DFT results

Task: estimate the r2SCAN+rVV10 result for the reaction Sn(SCH3)2* + CH3SH(g) → Sn(SCH3)3* + H* (on O) at a top Sn atom (originally bonded to 5 O) on bare rutile SnO2(110) (1.29 nm² cell) (remark: not checked against measurements; a state may be metastable; sensitive to the slab's thickness).
Answer: reaction energy of the ligand's uptake -0.82 eV